{"formula": "CaSbSr", "sg": "#139", "xc": "r2SCAN+rVV10", "density [g/cm^3]": 4.05, "decomposition energy (negative if stable) [meV atom⁻¹]": -45, "atomisation energy per atom [eV/atom]": 3.44}
{"formula": "BiTe₃Tl₂", "sg": "#71", "xc": "r2SCAN+rVV10", "density [g/cm^3]": 8.31, "decomposition energy (negative if stable) [meV atom⁻¹]": 49, "atomisation energy per atom [eV/atom]": 2.73, "total density of states (TDOS) at E_F [per eV per atom]": 0.40}
{"formula": "Ba₂Sn", "sg": "#62", "xc": "r2SCAN+rVV10", "density [g/cm^3]": 5.04, "decomposition energy (negative if stable) [meV atom⁻¹]": -63, "atomisation energy per atom [eV/atom]": 3.43}
{"formula": "AsCo₂Sn", "sg": "#14", "xc": "r2SCAN+rVV10", "density [g/cm^3]": 8.99, "decomposition energy (negative if stable) [meV atom⁻¹]": 6, "atomisation energy per atom [eV/atom]": 4.21, "total density of states (TDOS) at E_F [per eV per atom]": 0.13}
{"formula": "BiNdO₄", "sg": "#15", "xc": "r2SCAN meta-GGA", "density [g/cm^3]": 8.10, "decomposition energy (negative if stable) [meV atom⁻¹]": 10}
{"formula": "Ca2Co2Cl", "sg": "P63/mmc", "xc": "r2SCAN meta-GGA", "density [g/cm^3]": 3.67, "decomposition energy (negative if stable) [meV atom⁻¹]": 38, "atomisation energy per atom [eV/atom]": 3.77, "total density of states (TDOS) at E_F [per eV per atom]": 0.27}
{"formula": "CrSi28C3", "sg": "I-43m", "xc": "B3LYP", "density [g/cm^3]": 2.45, "decomposition energy (negative if stable) [meV atom⁻¹]": 258}
{"formula": "NbO₃₂Sr₁₆V₇", "sg": "#123", "xc": "r2SCAN+U", "density [g/cm^3]": 5.19, "decomposition energy (negative if stable) [meV atom⁻¹]": -1}